Relaxed structures from a DFT study of these cases:
- tetrakis(dimethylamido)hafnium adsorbed on a full inhibitor layer of (dimethylamino)trimethylsilane (bound by SiMe3(NMe2) → SiC3H9* + C2H6N*; 1.1 per nm²) on Mo(110), with half a layer of O in threefold hollows (2×1)
- the reaction Hf(NMe2)4 → HfC6H18N3* + C2H6N* (Hf(NMe2)4 = tetrakis(dimethylamido)hafnium) at a full inhibitor layer of (dimethylamino)trimethylsilane (bound by SiMe3(NMe2) → SiC3H9* + C2H6N*; 1.1 per nm²) on Mo(110), with half a layer of O in threefold hollows (2×1)
- the reaction Hf(NMe2)4 → C8H23HfN4* + H* (by C-H scission, on the surface's metal atoms; Hf(NMe2)4 = tetrakis(dimethylamido)hafnium) at a full inhibitor layer of (dimethylamino)trimethylsilane (bound by SiMe3(NMe2) → SiC3H9* + C2H6N*; 1.1 per nm²) on Mo(110), with half a layer of O in threefold hollows (2×1)
- the reaction O-[C3H9Si]* + Hf(NMe2)4 → O-Hf(NMe2)3* + [C3H9Si]NMe2 (Hf(NMe2)4 = tetrakis(dimethylamido)hafnium) at a full inhibitor layer of (dimethylamino)trimethylsilane (bound by SiMe3(NMe2) → SiC3H9* + C2H6N*; 1.1 per nm²) on Mo(110), with half a layer of O in threefold hollows (2×1)
- tetrakis(dimethylamido)hafnium adsorbed on a full inhibitor layer of (dimethylamino)trimethylsilane (bound by SiMe3(NMe2) → SiC3H9* + C2H6N*; 1.1 per nm²), less one molecule per cell, on Mo(110), with half a layer of O in threefold hollows (2×1)

They can include metastable forms and reference structures, such as a clean host or a free molecule. Learned potentials proposed many of the starting structures, and made any amorphous part.

A slab (C18H54HfMo104N6O13Si2), relaxed in r2SCAN+rVV10 with the first 52 atoms held:
198
Lattice="13.7045 0 0 -5.4097 13.2607 0 0 0 30" pbc="T T F"
Mo 2.164 0.51 6
Mo 9.016 0.51 6
Mo -0.361 1.53 6
Mo 6.492 1.53 6
Mo 3.967 2.55 6
Mo 10.819 2.55 6
Mo 1.443 3.57 6
Mo 8.295 3.57 6
Mo -1.082 4.59 6
Mo 5.77 4.59 6
Mo 3.246 5.61 6
Mo 10.098 5.61 6
Mo 0.721 6.63 6
Mo 7.573 6.63 6
Mo -1.803 7.65 6
Mo 5.049 7.65 6
Mo 2.525 8.671 6
Mo 9.377 8.671 6
Mo 0 9.691 6
Mo 6.852 9.691 6
Mo -2.525 10.711 6
Mo 4.328 10.711 6
Mo 1.803 11.731 6
Mo 8.655 11.731 6
Mo -0.721 12.751 6
Mo 6.131 12.751 6
Mo 0 0 8.223
Mo 6.852 0 8.223
Mo 4.328 1.02 8.223
Mo 11.18 1.02 8.223
Mo 1.803 2.04 8.223
Mo 8.655 2.04 8.223
Mo -0.721 3.06 8.223
Mo 6.131 3.06 8.223
Mo 3.606 4.08 8.223
Mo 10.459 4.08 8.223
Mo 1.082 5.1 8.223
Mo 7.934 5.1 8.223
Mo -1.443 6.12 8.223
Mo 5.41 6.12 8.223
Mo 2.885 7.14 8.223
Mo 9.737 7.14 8.223
Mo 0.361 8.161 8.223
Mo 7.213 8.161 8.223
Mo -2.164 9.181 8.223
Mo 4.688 9.181 8.223
Mo 2.164 10.201 8.223
Mo 9.016 10.201 8.223
Mo -0.361 11.221 8.223
Mo 6.492 11.221 8.223
Mo -2.885 12.241 8.223
Mo 3.967 12.241 8.223
Mo 2.194 0.514 10.423
Mo -0.328 1.544 10.401
Mo 10.817 2.556 10.446
Mo 8.329 3.569 10.436
Mo 5.791 4.592 10.407
Mo 3.272 5.611 10.433
Mo -1.756 7.666 10.447
Mo 4.347 10.698 10.412
Mo 1.819 11.724 10.415
Mo -0.7 12.745 10.428
Mo 9.023 0.49 10.469
Mo 6.517 1.526 10.471
Mo 3.98 2.543 10.476
Mo 1.463 3.57 10.475
Mo -1.084 4.591 10.488
Mo 10.126 5.625 10.452
Mo 0.723 6.639 10.474
Mo 7.57 6.625 10.484
Mo 5.073 7.647 10.481
Mo 2.51 8.659 10.496
Mo 9.373 8.688 10.461
Mo 0.013 9.694 10.489
Mo 6.884 9.694 10.451
Mo -2.523 10.713 10.501
Mo 8.674 11.747 10.461
Mo 6.142 12.752 10.459
Mo 9.908 7.158 12.542
Mo 0.159 0.035 12.589
Mo 11.323 1.029 12.58
Mo -0.748 3.068 12.647
Mo 6.239 3.081 12.608
Mo 3.787 4.082 12.598
Mo 1.246 5.109 12.605
Mo 7.878 5.156 12.641
Mo 4.802 9.21 12.608
Mo 2.293 10.185 12.628
Mo -0.183 11.227 12.619
Mo 6.465 11.258 12.644
Mo 3.909 12.235 12.645
Mo -2.748 12.253 12.648
Mo 6.807 0.007 12.67
Mo 4.301 1.052 12.654
Mo 1.782 2.028 12.69
Mo 8.752 2.093 12.728
Mo -1.357 6.142 12.746
Mo 5.345 6.111 12.68
Mo 2.811 7.232 12.701
Mo -2.182 9.23 12.706
Mo 10.407 4.042 12.764
Mo 7.255 8.257 12.804
Mo 8.954 10.156 12.808
Mo 0.313 8.127 12.858
O 8.438 0.398 13.815
O 5.928 1.458 13.816
O 0.88 3.475 13.786
O 9.499 5.598 13.781
O 4.466 7.576 13.801
O 8.091 11.786 13.799
O 5.536 12.659 13.78
O -1.624 4.43 13.868
O 6.952 6.503 13.872
O -3.068 10.666 13.859
O 3.333 2.453 14.103
O -0.585 9.715 14.062
O 1.861 8.667 14.206
N 9.649 2.902 14.503
N -0.471 6.887 14.573
N 8.125 9.109 14.601
H 11.503 1.85 14.694
H 1.411 5.933 14.817
H 9.589 7.583 14.803
H 7.891 4.006 14.997
H -2.425 6.243 15.163
H -2.155 8.003 15.238
H 6.668 10.571 15.179
H 2.777 11.682 15.158
C 10.621 2.149 15.288
C 0.448 6.057 15.342
C -1.695 7.03 15.388
C 8.906 8.175 15.402
C 8.708 3.466 15.478
H 0.022 5.07 15.547
H 5.121 9.21 15.528
H 3.467 9.704 15.457
C 7.451 9.947 15.599
H 10.173 1.241 15.708
H 3.504 6.155 15.711
Hf 0.638 9.469 15.739
H -1.421 13.141 15.67
H 1.89 13.084 15.741
H 2.234 0.079 15.772
Si 3.41 2.27 15.777
H 5.342 3.814 15.892
H 8.244 7.461 15.91
H -1.404 11.01 15.993
C 2.291 12.107 16.034
C 3.191 0.46 16.143
H 8.268 2.658 16.076
H 11.03 2.773 16.093
H 9.224 4.166 16.147
H 5.199 6.398 16.06
H 8.182 10.61 16.079
H 5.846 2.145 16.157
H 9.498 8.707 16.157
C 4.279 9.499 16.151
H 1.063 2.891 16.305
H 2.124 4.298 16.333
H 0.682 6.543 16.297
H -2.735 9.933 16.329
C 5.066 2.874 16.379
H -1.445 6.924 16.443
H 7.008 9.309 16.372
C 4.203 6.403 16.512
N 1.245 11.243 16.538
C 2.053 3.243 16.597
H 4.539 10.418 16.678
C -1.807 10.332 16.751
H 3.063 12.28 16.8
N -0.865 9.272 17.108
H 3.233 0.278 17.221
H 4.17 5.617 17.27
Si 3.916 8.074 17.267
H 0.204 12.865 17.405
H 5.04 3.052 17.459
H -2.061 10.948 17.624
H 2.156 3.155 17.683
C 0.672 11.916 17.697
H 1.881 6.092 17.756
N 2.187 8.203 17.778
H -2.453 8.199 17.989
C -1.419 8.514 18.197
H -0.063 11.3 18.205
C 1.812 6.933 18.439
H -0.842 7.615 18.402
H 2.525 10.185 18.446
H 1.465 12.166 18.417
H 6.051 7.985 18.453
H 0.797 6.986 18.83
C 5.026 8.189 18.776
C 2.067 9.265 18.804
H 1.017 9.467 19.013
H -1.454 9.113 19.122
H 5.02 9.179 19.235
H 2.472 6.73 19.294
H 4.784 7.452 19.546
H 2.557 8.961 19.737

A slab (C13H39HfMo104N5O13Si), relaxed in r2SCAN+rVV10 with the first 52 atoms held:
176
Lattice="13.7045 0 0 -5.4097 13.2607 0 0 0 30" pbc="T T F"
Mo 2.164 0.51 6
Mo 9.016 0.51 6
Mo -0.361 1.53 6
Mo 6.492 1.53 6
Mo 3.967 2.55 6
Mo 10.819 2.55 6
Mo 1.443 3.57 6
Mo 8.295 3.57 6
Mo -1.082 4.59 6
Mo 5.77 4.59 6
Mo 3.246 5.61 6
Mo 10.098 5.61 6
Mo 0.721 6.63 6
Mo 7.573 6.63 6
Mo -1.803 7.65 6
Mo 5.049 7.65 6
Mo 2.525 8.671 6
Mo 9.377 8.671 6
Mo 0 9.691 6
Mo 6.852 9.691 6
Mo -2.525 10.711 6
Mo 4.328 10.711 6
Mo 1.803 11.731 6
Mo 8.655 11.731 6
Mo -0.721 12.751 6
Mo 6.131 12.751 6
Mo 0 0 8.223
Mo 6.852 0 8.223
Mo 4.328 1.02 8.223
Mo 11.18 1.02 8.223
Mo 1.803 2.04 8.223
Mo 8.655 2.04 8.223
Mo -0.721 3.06 8.223
Mo 6.131 3.06 8.223
Mo 3.606 4.08 8.223
Mo 10.459 4.08 8.223
Mo 1.082 5.1 8.223
Mo 7.934 5.1 8.223
Mo -1.443 6.12 8.223
Mo 5.41 6.12 8.223
Mo 2.885 7.14 8.223
Mo 9.737 7.14 8.223
Mo 0.361 8.161 8.223
Mo 7.213 8.161 8.223
Mo -2.164 9.181 8.223
Mo 4.688 9.181 8.223
Mo 2.164 10.201 8.223
Mo 9.016 10.201 8.223
Mo -0.361 11.221 8.223
Mo 6.492 11.221 8.223
Mo -2.885 12.241 8.223
Mo 3.967 12.241 8.223
Mo 2.19 0.513 10.425
Mo -0.33 1.544 10.41
Mo 8.33 3.562 10.449
Mo 5.792 4.591 10.409
Mo 3.27 5.61 10.435
Mo -1.76 7.662 10.445
Mo 9.373 8.684 10.45
Mo 6.885 9.691 10.442
Mo 4.361 10.703 10.396
Mo 1.819 11.738 10.409
Mo -0.705 12.752 10.422
Mo 9.02 0.494 10.485
Mo 6.516 1.528 10.483
Mo 3.978 2.543 10.479
Mo 10.813 2.558 10.454
Mo 1.462 3.567 10.48
Mo -1.084 4.593 10.5
Mo 10.127 5.621 10.46
Mo 0.725 6.634 10.48
Mo 7.573 6.616 10.48
Mo 5.075 7.645 10.481
Mo 2.518 8.652 10.468
Mo 0.009 9.688 10.451
Mo -2.526 10.713 10.491
Mo 8.669 11.747 10.465
Mo 6.138 12.753 10.463
Mo 2.336 10.188 12.543
Mo 0.157 0.028 12.602
Mo 11.318 1.031 12.589
Mo 6.242 3.066 12.617
Mo 3.784 4.081 12.601
Mo 1.251 5.122 12.615
Mo 7.887 5.136 12.649
Mo 9.905 7.14 12.562
Mo 4.814 9.201 12.608
Mo -0.203 11.245 12.593
Mo 6.462 11.255 12.642
Mo -2.763 12.25 12.648
Mo 4.303 1.044 12.662
Mo 1.776 2.028 12.698
Mo -0.752 3.079 12.661
Mo 5.341 6.109 12.694
Mo 2.836 7.247 12.689
Mo -2.193 9.227 12.679
Mo 3.906 12.237 12.664
Mo 1.395 13.255 12.715
Mo 8.753 2.072 12.764
Mo 10.409 4.038 12.784
Mo -1.354 6.148 12.776
Mo 0.32 8.154 12.838
Mo 7.287 8.209 12.759
Mo 8.937 10.169 12.8
O 5.922 1.473 13.842
O 0.879 3.473 13.788
O 9.502 5.6 13.804
O 4.484 7.597 13.82
O -3.085 10.662 13.848
O 8.068 11.772 13.819
O 5.545 12.663 13.782
O 8.425 0.359 13.876
O -1.625 4.452 13.891
O 6.958 6.488 13.862
O -0.653 9.718 13.961
O 3.338 2.448 14.093
O 1.908 8.731 14.147
N 9.677 2.888 14.52
N -0.362 6.903 14.528
N 8.115 9.067 14.537
H 11.54 1.842 14.697
H 1.516 5.871 14.683
H 9.841 7.869 14.783
H 6.403 10.269 14.945
H 7.91 3.975 15.024
H -1.967 8.138 15.158
Hf 1.022 10.233 15.217
C 10.67 2.157 15.302
C 0.615 6.121 15.278
C 9.031 8.304 15.373
C 8.738 3.448 15.501
C -1.373 7.304 15.519
C 7.15 9.666 15.463
H 4.455 0.021 15.696
H 0.169 5.194 15.651
H -2.037 6.46 15.75
H 4.159 9.759 15.66
H 10.235 1.26 15.756
Si 3.492 2.311 15.776
H 5.066 4.228 15.836
H 4.667 11.462 15.757
H 8.51 7.475 15.869
H -2.709 13.22 15.915
H 5.918 2.69 16.035
H 6.618 8.876 16.007
H -2.038 10.367 15.955
H 8.317 2.639 16.11
H 11.095 2.803 16.08
H 1.01 6.706 16.12
H 9.499 8.952 16.125
N 2.619 11.097 16.129
C 3.609 0.501 16.196
H 1.066 2.649 16.237
H 9.253 4.159 16.158
H 7.661 10.32 16.18
C 4.007 10.701 16.195
C 5.016 3.239 16.305
H 2.949 13.171 16.331
H -0.881 7.631 16.441
H 1.985 4.137 16.474
C 2.007 3.054 16.61
C 2.387 12.358 16.808
H 1.325 12.631 16.773
N -0.164 10.121 16.894
C -1.61 10.227 16.948
H 4.324 10.55 17.239
H 3.743 0.383 17.276
H 5.008 3.388 17.389
H -2.067 9.333 17.403
H -1.909 11.085 17.568
H 2.073 2.855 17.684
H 2.68 12.301 17.867
H 1.462 9.938 18.219
C 0.372 9.985 18.237
H -0.002 9.072 18.724
H 0.073 10.831 18.874

A slab (C18H54HfMo104N6O13Si2), relaxed in r2SCAN+rVV10 with the first 52 atoms held:
198
Lattice="13.7045 0 0 -5.4097 13.2607 0 0 0 30" pbc="T T F"
Mo 2.164 0.51 6
Mo 9.016 0.51 6
Mo -0.361 1.53 6
Mo 6.492 1.53 6
Mo 3.967 2.55 6
Mo 10.819 2.55 6
Mo 1.443 3.57 6
Mo 8.295 3.57 6
Mo -1.082 4.59 6
Mo 5.77 4.59 6
Mo 3.246 5.61 6
Mo 10.098 5.61 6
Mo 0.721 6.63 6
Mo 7.573 6.63 6
Mo -1.803 7.65 6
Mo 5.049 7.65 6
Mo 2.525 8.671 6
Mo 9.377 8.671 6
Mo 0 9.691 6
Mo 6.852 9.691 6
Mo -2.525 10.711 6
Mo 4.328 10.711 6
Mo 1.803 11.731 6
Mo 8.655 11.731 6
Mo -0.721 12.751 6
Mo 6.131 12.751 6
Mo 0 0 8.223
Mo 6.852 0 8.223
Mo 4.328 1.02 8.223
Mo 11.18 1.02 8.223
Mo 1.803 2.04 8.223
Mo 8.655 2.04 8.223
Mo -0.721 3.06 8.223
Mo 6.131 3.06 8.223
Mo 3.606 4.08 8.223
Mo 10.459 4.08 8.223
Mo 1.082 5.1 8.223
Mo 7.934 5.1 8.223
Mo -1.443 6.12 8.223
Mo 5.41 6.12 8.223
Mo 2.885 7.14 8.223
Mo 9.737 7.14 8.223
Mo 0.361 8.161 8.223
Mo 7.213 8.161 8.223
Mo -2.164 9.181 8.223
Mo 4.688 9.181 8.223
Mo 2.164 10.201 8.223
Mo 9.016 10.201 8.223
Mo -0.361 11.221 8.223
Mo 6.492 11.221 8.223
Mo -2.885 12.241 8.223
Mo 3.967 12.241 8.223
Mo 2.191 0.505 10.408
Mo -0.336 1.54 10.413
Mo 3.975 2.577 10.447
Mo 5.797 4.587 10.408
Mo 3.232 5.601 10.448
Mo 0.721 6.597 10.421
Mo -1.769 7.653 10.423
Mo 4.355 10.696 10.432
Mo 1.827 11.727 10.436
Mo 9.03 0.501 10.469
Mo 6.528 1.533 10.465
Mo 10.815 2.566 10.458
Mo 1.453 3.545 10.478
Mo 8.336 3.577 10.453
Mo -1.076 4.588 10.51
Mo 10.123 5.623 10.471
Mo 7.588 6.631 10.487
Mo 5.094 7.647 10.452
Mo 2.535 8.674 10.465
Mo 9.381 8.684 10.451
Mo 0.012 9.676 10.467
Mo 6.876 9.69 10.455
Mo -2.513 10.711 10.505
Mo 8.672 11.752 10.451
Mo -0.715 12.763 10.462
Mo 6.142 12.755 10.466
Mo 2.863 7.186 12.519
Mo 0.189 0.011 12.588
Mo 6.892 0.05 12.632
Mo 4.304 1.018 12.614
Mo 11.308 1.041 12.602
Mo 1.831 2.063 12.641
Mo 6.169 3.077 12.626
Mo 3.696 4.163 12.612
Mo 7.916 5.167 12.64
Mo 5.418 6.157 12.641
Mo 9.925 7.15 12.568
Mo 2.188 10.261 12.57
Mo 6.505 11.264 12.631
Mo 8.753 2.108 12.737
Mo -0.755 3.02 12.674
Mo -1.308 6.089 12.659
Mo 0.348 8.117 12.652
Mo -2.154 9.189 12.673
Mo 4.805 9.207 12.684
Mo -0.149 11.25 12.662
Mo -2.819 12.267 12.676
Mo 3.952 12.252 12.676
Mo 10.426 4.037 12.842
Mo 7.281 8.249 12.791
Mo 8.999 10.167 12.764
Mo 1.241 5.167 12.858
O 5.899 1.443 13.791
H 5.135 4.38 13.778
O 9.516 5.623 13.803
O 4.382 7.536 13.788
O -0.465 9.548 13.829
O -3.041 10.599 13.841
O 8.106 11.729 13.793
O 5.589 12.675 13.792
O 8.43 0.393 13.871
O 6.972 6.53 13.866
O 0.812 3.18 14
O -1.534 4.477 13.975
O -1.276 12.64 14.086
O 3.593 10.355 14.162
N 9.459 2.988 14.531
N 8.278 9.066 14.521
C 2.558 5.149 14.722
H 1.553 7.616 14.74
H 10.12 7.985 14.683
H 0.498 0.84 14.906
H 11.182 1.796 14.898
H 7.717 4.201 14.875
N 1.196 5.528 14.982
H 3.274 5.925 14.987
H 6.569 10.209 15.095
H 2.825 4.184 15.166
C 9.263 8.315 15.294
H 4.002 2.151 15.443
C 10.312 2.214 15.418
C 8.449 3.589 15.41
H -2.248 6.176 15.353
C 1.048 6.897 15.432
H -0.006 7.173 15.502
C 7.461 9.756 15.53
H 12.749 0.05 15.558
H 0.935 10.319 15.585
H 8.811 7.426 15.745
H 1.297 12.605 15.691
Si -1.185 12.994 15.746
C -0.094 0.681 15.819
H 2.395 1.481 15.791
Si 3.454 10.221 15.849
H 9.752 1.391 15.872
H 7.894 2.794 15.922
C 3.456 1.401 16.023
Hf -0.073 3.917 15.971
H 5.234 8.441 16.014
H 8.042 10.551 16.012
H 9.704 8.949 16.072
H 6.29 0.961 16.215
H 10.71 2.866 16.202
H 8.929 4.231 16.158
H 3.688 12.642 16.177
H 7.144 9.039 16.293
H -3.103 11.548 16.321
H 5.266 11.873 16.297
C 0.59 13.174 16.294
N -0.495 1.933 16.394
C -2.318 6.116 16.438
H 1.52 7.05 16.404
H 3.648 7.82 16.396
C 1.658 10.083 16.368
H -1.587 10.657 16.41
H 0.542 0.086 16.501
C 4.297 8.69 16.502
C -2.06 11.617 16.636
C 4.212 11.763 16.559
H 10.332 5.908 16.677
H 1.442 9.072 16.711
H -2.091 7.114 16.852
N -1.429 5.114 16.98
H 3.584 1.656 17.078
H 1.466 10.754 17.206
H 0.699 12.857 17.334
H 11.596 1.002 17.402
C 12.463 1.646 17.61
N 1.2 3.941 17.597
H 4.488 8.837 17.57
H 4.122 11.754 17.649
H -2.028 11.776 17.717
H 0.99 6.014 17.911
H 1.441 1.883 17.958
H 2.674 5.44 17.958
H 12.095 2.557 18.084
C 1.632 5.185 18.209
H 13.084 1.114 18.346
C 1.656 2.843 18.422
C -1.595 5.102 18.424
H 2.74 2.899 18.606
H 11.091 4.79 18.707
H -1.445 6.106 18.85
H -0.885 4.426 18.899
H 1.575 5.12 19.305
H 1.174 2.866 19.414

A slab (C18H54HfMo104N6O13Si2), relaxed in r2SCAN+rVV10 with the first 52 atoms held:
198
Lattice="13.7045 0 0 -5.4097 13.2607 0 0 0 30" pbc="T T F"
Mo 2.164 0.51 6
Mo 9.016 0.51 6
Mo -0.361 1.53 6
Mo 6.492 1.53 6
Mo 3.967 2.55 6
Mo 10.819 2.55 6
Mo 1.443 3.57 6
Mo 8.295 3.57 6
Mo -1.082 4.59 6
Mo 5.77 4.59 6
Mo 3.246 5.61 6
Mo 10.098 5.61 6
Mo 0.721 6.63 6
Mo 7.573 6.63 6
Mo -1.803 7.65 6
Mo 5.049 7.65 6
Mo 2.525 8.671 6
Mo 9.377 8.671 6
Mo 0 9.691 6
Mo 6.852 9.691 6
Mo -2.525 10.711 6
Mo 4.328 10.711 6
Mo 1.803 11.731 6
Mo 8.655 11.731 6
Mo -0.721 12.751 6
Mo 6.131 12.751 6
Mo 0 0 8.223
Mo 6.852 0 8.223
Mo 4.328 1.02 8.223
Mo 11.18 1.02 8.223
Mo 1.803 2.04 8.223
Mo 8.655 2.04 8.223
Mo -0.721 3.06 8.223
Mo 6.131 3.06 8.223
Mo 3.606 4.08 8.223
Mo 10.459 4.08 8.223
Mo 1.082 5.1 8.223
Mo 7.934 5.1 8.223
Mo -1.443 6.12 8.223
Mo 5.41 6.12 8.223
Mo 2.885 7.14 8.223
Mo 9.737 7.14 8.223
Mo 0.361 8.161 8.223
Mo 7.213 8.161 8.223
Mo -2.164 9.181 8.223
Mo 4.688 9.181 8.223
Mo 2.164 10.201 8.223
Mo 9.016 10.201 8.223
Mo -0.361 11.221 8.223
Mo 6.492 11.221 8.223
Mo -2.885 12.241 8.223
Mo 3.967 12.241 8.223
Mo 2.192 0.508 10.404
Mo -0.334 1.541 10.417
Mo 3.97 2.578 10.448
Mo 8.336 3.575 10.449
Mo 5.799 4.587 10.402
Mo 0.732 6.611 10.428
Mo -1.777 7.65 10.421
Mo 9.376 8.685 10.447
Mo 4.355 10.693 10.428
Mo 1.829 11.728 10.437
Mo 8.669 11.753 10.449
Mo 9.033 0.5 10.469
Mo 6.53 1.531 10.468
Mo 10.822 2.565 10.461
Mo 1.446 3.55 10.479
Mo -1.076 4.588 10.514
Mo 3.232 5.609 10.455
Mo 10.122 5.624 10.475
Mo 7.586 6.629 10.487
Mo 5.09 7.641 10.46
Mo 2.541 8.678 10.466
Mo 0.011 9.684 10.458
Mo 6.876 9.689 10.453
Mo -2.519 10.714 10.501
Mo -0.714 12.765 10.468
Mo 6.146 12.756 10.467
Mo 3.711 4.106 12.547
Mo 0.198 0.015 12.592
Mo 6.9 0.047 12.634
Mo 4.307 1.013 12.62
Mo 11.321 1.044 12.603
Mo 6.177 3.068 12.632
Mo 7.918 5.157 12.637
Mo 2.863 7.13 12.596
Mo 9.914 7.155 12.569
Mo 0.357 8.192 12.609
Mo 2.212 10.255 12.585
Mo 6.503 11.262 12.634
Mo 1.829 2.079 12.652
Mo 8.757 2.102 12.732
Mo -0.735 3.042 12.686
Mo -1.318 6.083 12.669
Mo 5.42 6.129 12.652
Mo -2.174 9.199 12.659
Mo 4.804 9.203 12.672
Mo -0.138 11.243 12.669
Mo -2.825 12.276 12.674
Mo 3.96 12.261 12.672
Mo 10.427 4.03 12.841
Mo 1.16 5.25 12.839
Mo 7.282 8.241 12.792
Mo 8.989 10.17 12.763
O 5.905 1.439 13.798
H 5.1 4.376 13.781
O 9.515 5.614 13.8
O 4.444 7.548 13.787
O -0.537 9.575 13.824
O -3.056 10.614 13.834
O 8.098 11.737 13.796
O 5.596 12.678 13.79
O 8.435 0.387 13.875
O 6.981 6.516 13.866
O 0.887 3.275 13.999
O -1.573 4.453 13.998
O -1.271 12.635 14.075
O 3.601 10.338 14.177
N 9.473 2.969 14.526
N 8.293 9.052 14.521
C 2.225 5.81 14.691
H 10.142 7.971 14.673
H 11.219 1.808 14.883
H 7.721 4.165 14.869
N 0.832 5.735 14.95
H 0.756 7.849 14.902
H 0.525 0.837 14.971
H 2.68 6.772 14.954
H 2.822 4.991 15.107
H -0.826 7.034 15.139
H 6.591 10.196 15.11
C 9.285 8.299 15.287
C 10.338 2.199 15.406
C 8.432 3.526 15.4
C 0.241 6.989 15.374
H 4.017 2.125 15.538
C 7.485 9.743 15.538
H 12.78 0.048 15.624
H 10.876 5.55 15.626
H 0.958 10.208 15.646
H 8.839 7.407 15.739
H 1.297 12.482 15.663
Si -1.165 12.946 15.745
H 9.795 1.355 15.842
C -0.063 0.68 15.887
H 2.419 1.43 15.854
H 7.861 2.706 15.852
Si 3.487 10.193 15.864
Hf -0.054 3.908 15.964
H 5.263 8.393 15.96
H 8.073 10.536 16.014
C 3.481 1.342 16.082
H 9.729 8.934 16.063
H 6.354 0.859 16.17
H 10.721 2.842 16.206
H 8.883 4.129 16.195
H 3.665 12.621 16.187
H 7.173 9.026 16.303
H -1.58 10.59 16.336
H -3.087 11.501 16.32
H 5.262 11.888 16.276
C 0.619 13.084 16.267
C 1.707 9.988 16.411
N -0.466 1.934 16.463
H 0.332 7.138 16.458
H 3.713 7.819 16.527
C 4.378 8.685 16.517
H 0.572 0.088 16.571
C -2.035 11.547 16.607
C 4.216 11.755 16.561
C 11.122 5.725 16.671
H 1.548 8.961 16.741
H -2.432 6.81 16.818
H 3.603 1.551 17.148
N -1.424 4.972 17.095
H 1.845 6.098 17.186
H 10.236 5.463 17.273
H 1.504 10.636 17.265
H 0.732 12.776 17.31
N 1.443 4.027 17.384
H 11.619 1.005 17.468
H 4.668 8.885 17.554
C 12.487 1.649 17.677
H -1.97 11.669 17.692
H 4.15 11.748 17.653
H 3.189 5.145 17.815
C 2.093 5.25 17.819
H 1.421 2.024 18.04
H 12.126 2.564 18.148
H 13.107 1.11 18.41
C 1.744 3.007 18.372
C -1.238 5.196 18.519
H 2.823 2.968 18.579
H -1.061 6.262 18.739
H 1.803 5.512 18.849
H -0.398 4.625 18.91
H 11.565 4.907 19.083
H 1.255 3.223 19.339
